{"formula": "As₄Fe₈GaKMn₂", "sg": "#83", "xc": "r2SCAN", "shear modulus G [GPa]": 49, "modulus of elasticity in tension [GPa]": 124}
{"formula": "Hg₃Ra₅Sb", "sg": "#63", "xc": "r2SCAN+D4", "ρ_calc [g/cm^3]": 8.05, "energy above the convex hull of competing phases [meV/atom]": 57, "DOS at the Fermi level [per eV per atom]": 0.58}